DFT-PBEsol gives a Ga_In^{×} center (next to 1 In and 3 S) in InGaSTe [Pm] (32-atom cell, from the pure elements) an energy of formation of -0.05 eV.
r2SCAN+D3(BJ) predicts that a Tl_Na^{×} center in Fr2NaTlCl6 [Fm-3m] (40-atom cell, from the pure elements) has an energy of formation of 2.17 eV.
optB88-vdW gives a Zn_Te^{×} center in Cd3ZnS3Te [P3m1] (32-atom cell, from the pure elements) (remark: doubtful: it includes the strain energy of another functional's geometry) an energy of formation of 1.67 eV.
DFT (LDA) gives a V_Te^{×} center in Rb2KTeH [P4/mmm] (40-atom cell, from the pure elements) (remark: doubtful: it includes the strain energy of another functional's geometry) an energy of formation of 3.85 eV.
r2SCAN+SOC predicts that a neutral Tl vacancy in Lu5Tl3 [P63/mcm] (32-atom cell, Tl-rich) (remark: doubtful: it includes the strain energy of another functional's geometry) has an energy of formation of 2.48 eV.
MACE-MPA-0 (machine-learned potential) gives a C_i^{×} center in Sr8AuAs5 [I-4] (28-atom cell, from the pure elements) an energy of formation of 3.04 eV.
DFT-PBEsol predicts that a Ge_i^{×} center in Ge7Si [Pm] (64-atom cell, Ge-rich) has an energy of formation of 2.61 eV.
DFT-HSE06 gives a neutral H interstitial in SrLaAgSe3 [Cmcm] (36-atom cell, from the pure elements) (remark: doubtful: it includes the strain energy of another functional's geometry) an energy of formation of 2.24 eV.
PET-OMat-S (machine-learned potential) gives a V_K^{×} center (site 2 of 2) in K4Ag2SbBi [Amm2] (32-atom cell, from the pure elements) an energy of formation of 1.04 eV.
DFT-PBEsol predicts that a B_i^{×} center in Hf4NO [P-1] (36-atom cell, from the pure elements) has an energy of formation of -0.33 eV.
DFT-r2SCAN predicts that a Mg_Cu^{×} center in stannite-type MgCu2SnSe4 (32-atom cell, from the pure elements) has an energy of formation of -1.32 eV.
DFT-PBEsol gives a V_Sc^{×} center in MgYSc2Cu4 [R-3m] (32-atom cell, from the pure elements) an energy of formation of 2.14 eV.
DFT (LDA) gives a neutral K vacancy in K2NaInP2 [C2/c] (24-atom cell, from the pure elements) (remark: doubtful: it includes the strain energy of another functional's geometry) an energy of formation of 2.04 eV.
DFT-PBEsol predicts that a Ge_P^{×} center in IrGeP [Pmn21] (24-atom cell, from the pure elements) has an energy of formation of 1.11 eV.
vdW-DF3-opt2 predicts that an Al_Mo^{×} center (next to 12 Al) in WMo3Cu2Al10 [Cmmm] (32-atom cell, from the pure elements) (remark: doubtful: it includes the strain energy of another functional's geometry) has an energy of formation of 2.13 eV.
PET-MAD-S 1.6 (machine-learned potential) predicts that a Mo_Nb^{×} center in NbMoO4 [I-4m2] (30-atom cell, from the pure elements) has an energy of formation of 2.40 eV.
DFT-r2SCAN predicts that a neutral Pt-on-Zr antisite in ZrPtGa2 [Pnma] (32-atom cell, from the pure elements) has an energy of formation of 2.36 eV.
DFT-r2SCAN gives a neutral P interstitial in TaNb2P3 [Cm] (48-atom cell, from the pure elements) an energy of formation of 3.37 eV.
MACE-MPA-0 (machine-learned potential) predicts that a V_Rh^{×} center (site 2 of 3) in Rh5NiIn6 [P2/m] (24-atom cell, from the pure elements) (remark: doubtful) has an energy of formation of 0.70 eV.
SevenNet-l3i5 (machine-learned potential) gives a H_i^{×} center in BaRuSbO6 [P312] (27-atom cell, from the pure elements) an energy of formation of -0.58 eV.
r2SCAN+SOC predicts that an Al_i^{×} center in BaPt4Al6 [P-6m2] (33-atom cell, from the pure elements) (remark: doubtful: it includes the strain energy of another functional's geometry) has an energy of formation of 2.18 eV.
DFT-r2SCAN gives a neutral Si vacancy in TaNb4Cu4Si4 [I4/m] (26-atom cell, from the pure elements) an energy of formation of 3.68 eV.
PET-OMat-S (machine-learned potential) predicts that a V_Al^{×} center (next to 4 Sb) in Ga2Al3As3Sb2 [Imm2] (30-atom cell, from the pure elements) has an energy of formation of 1.94 eV.
r2SCAN+D3(BJ)-ATM predicts that a V_Ge^{×} center in Zr3Ti3Ge2Si [P31m] (27-atom cell, from the pure elements) has an energy of formation of 4.48 eV.